DFT results

When the (100) surface plane of monoclinic Mn<sub>2</sub>SiGe [P2<sub>1</sub>] (9.2 Å thick film) is calculated with LDA (remark: doubtful: it includes the strain energy of another functional's geometry), the surface energy σ is 2.2 J m-2. We ran LDA on the (010) surface plane of orthorhombic Cd<sub>2</sub>SiO<sub>4</sub> [Pbam] (14.6 Å thick film) and found that its surface energy σ is 1.5 J m-2. We ran PBE on the (11-20) surface plane of trigonal GeSiCSn [P3m1] (5.6 Å thick film) and found that its surface energy σ is 1.0 J m-2. We ran EAM (force field) on the (11-20) surface plane of rhombohedral NiFe [R-3m] (7.6 Å thick film) and found that its surface energy σ is 1.9 J m-2.